Calculated properties

[ωB97X-D3(BJ)] gaseous CaF⁻, singlet, anion of: calcium monofluoride: distance between Ca and F = 2.033 Å